DFT results

bare amorphous Al2O3, surface Al atom (bonded to 3 O, and to Cl of the adsorbate; 0.1 Å below the adsorbate-free surface's top heavy atom) beside reacted SiH2Cl2 (split into ClH2Si (on O) and Cl (on Al)), coverage 0.90 per nm² by r2SCAN on r2SCAN+rVV10 geometries (remark: one small patch, and a learned potential made the glass; other products may be lower) → ground-state partial charge on Al from Bader analysis 2.46 e, final-state Bader charge of Al, including the core-hole charge 2.87 e